Calculated properties

boron-doped wurtzite AlN, 8.33% of cation sites, column-ordered along the c direction, stress-free, Al44B4N48 cell, uniform polarization reversal through the layered hexagonal structure by PBEsol (remark: not checked against measurements) -> barrier height for polarization switching 285.5 meV per formula unit, energy of the switched state relative to the initial state, with the dopant sites unchanged 0.0 meV per formula unit
clean (0001) facet of Ru, reaction TiCl4 → TiCl3* + Cl* at a full inhibitor layer of aniline (bound by aniline → C6H6N* + ½ H2; 1.9 per nm²), less one molecule per cell,, 1.57 nm² cell, gas at 10 Pa by transition-state theory on rev-vdW-DF2//r2SCAN+rVV10 (remark: not checked against measurements; from a constrained structure, not a true saddle; other bonds change too; the product can fall back, so it assumes a further step that takes 1 s; with estimated vibrations) -> common logarithm of the net per-site reaction rate in s⁻¹ at 150 °C, competition from other reactions ignored 2.9, common logarithm of the net per-site reaction rate in s⁻¹ at 250 °C, competition from other reactions ignored 2.5, common logarithm of the net per-site reaction rate in s⁻¹ at 350 °C, competition from other reactions ignored 2.2
ZnO (space group P6_3mc) doped with 8.8×10²⁰ cm⁻³ of Nb replacing 2.08% of the Zn atoms, periodic array of neutral dopants, at the undoped r2SCAN lattice, site symmetry m, no spin-orbit coupling by r2SCAN (remark: not checked against measurements; another form is close in energy, and other methods may prefer it; the Fermi level is uncertain) -> EF relative to the CB edge 1.443 eV
gaseous Hf(CF3)(OMe)3, name: trimethoxo(trifluoromethyl)hafnium by ωB97X-D3(BJ) -> zero-point energy 3.749 eV
gaseous BiBr3, name: bismuth tribromide by binary-encounter-Bethe (BEB) theory on Hartree-Fock orbitals with an ωB97M-V threshold (remark: not checked against measurements) -> σ_max (total electron-impact ionization) 16.1 Å², incident electron energy at maximum ionization cross section 60 eV
surface reaction SiHCl* → SiCl* + H* on the Ni-terminated δ-Ni2Si(100) surface (axes b < a < c) by rev-vdW-DF2 (remark: this method missed its lab check) -> forward barrier Ea,fwd, referenced to the adsorbed reactant 0.24 eV
unimolecular decomposition of IrO2Br2(g) to IrO2Br(g) and Br(g) by r2SCAN-D4//ωB97X-D3(BJ) (remark: not checked against measurements) -> BDE at 0 K 1.29 eV
gaseous chd, name: 1,3-cyclohexadiene by ωB97M-V//ωB97X-D3(BJ) -> positive-ion energy change on relaxing from the neutral's geometry -0.24 eV
hydroxylated m-HfO2(-111) with terminal and bridging OH coverages of 2.3 and 2.3 nm⁻², surface O atom (bonded to H and Hf, and to Hf of the adsorbate; donating an H bond to I; 0.1 Å above the adsorbate-free surface's top heavy atom) beside the adsorbed product of the step O-H* + HfI4 → O-HfI3* + HI, coverage 0.76 per nm² by r2SCAN+rVV10 (remark: the product may have lower forms) -> bond distance R(O–H) 0.97 angstrom, bond distance R(O–Hf) 2.24 angstrom, O–Hf(ads) bond length 2.09 angstrom, hydrogen-bond distance from the donated H to the I acceptor 2.71 angstrom
beta-Si3N4 (P63/m), interstitial Si, net spin 1 μB at charge -3 and 0 μB at charge -4, in a metastable form at charge -4 by DD-r2SCAN (remark: an unsure charge correction; such values missed their lab check) -> vertical luminescence energy for conduction-band electron capture, initial defect charge -3 0.05 eV, vertical photoionisation energy for electron release from charge state -4 1.35 eV, vertical luminescence energy for valence-band hole capture, initial defect charge -4 5.60 eV, vertical photoionization energy for hole emission from charge state -3 6.90 eV
hydrogen-passivated silicon (001) 2×1 surface having SB steps with rebonded edge atoms, reaction Si2H6(g) + H* → Si2H5* + H2(g) (exchange with a surface group; the molecule's Si atom gives one of its own H atoms to the leaving group, and takes the surface's) at a surface Si atom that is rebonded to a step, 4.73 nm² cell by HSE06-D3(BJ)//r2SCAN+rVV10 (remark: not checked against measurements) -> Ea (relative to the adsorbed state) 2.20 eV, transition-state energy relative to the separated reactants 1.64 eV, reverse barrier from the adsorbed products 2.20 eV, overall reaction barrier, maximum energy rise from any state to a subsequent state, including product desorption 2.20 eV
hydroxylated monoclinic ZrO2(-111), with 4.5 bridging OH per nm², reaction O-H* + MoO2Cl2 → O-MoO2Cl* + HCl at a full inhibitor layer of ethanol (bound by EtOH + OH* → C2H5O* + H2O; 4.5 per nm²), less one molecule per cell,, 1.33 nm² cell by HSE06-D3(BJ)//r2SCAN+rVV10 (remark: not checked against measurements; a higher saddle may lie on the way; an unconfirmed saddle) -> transition-state energy relative to the separated reactants -1.95 eV, activation energy Ea referenced to the adsorbed state 0.38 eV, ΔE‡ shift of the TS level by the inhibitor (inhibited − uninhibited, best site on each) 0.38 eV
process ZrS(g) + e⁻ → Zr(g) + S⁺(g) + 2e⁻ by ωB97M-V//ωB97X-D3(BJ) (remark: not checked against measurements; a ground state's spin is unsure; spin-contaminated; an atom's spin-orbit lowering may be too small) -> thermodynamic threshold (T = 0 K) 15.84 eV
the gas-phase dissociation Nb(O)H2 → Nb(O)H + H by ωB97M-V//ωB97X-D3(BJ) (remark: not checked against measurements) -> BDE at 0 K 2.91 eV
LaOs2Si2 (I4/mmm, #139), r2SCAN structure by r2SCAN -> ballistic-limit conductance per cross-sectional area, current crossing the (001) plane 0.622 ×10¹⁵ S/m², ballistic-limit conductance per cross-sectional area, current crossing the (100) plane 0.376 ×10¹⁵ S/m², ballistic-limit conductance per cross-sectional area, current crossing the (110) plane 0.382 ×10¹⁵ S/m², ballistic-limit conductance per cross-sectional area, current crossing the (101) plane 0.425 ×10¹⁵ S/m², ballistic-limit conductance per cross-sectional area, current crossing the (111) plane 0.389 ×10¹⁵ S/m²
reaction VH2(g) + e⁻ → VH(g) + H⁻(g) by B2GP-PLYP-D3(BJ)//ωB97X-D3(BJ) (remark: not checked against measurements) -> thermodynamic threshold (T = 0 K) 1.92 eV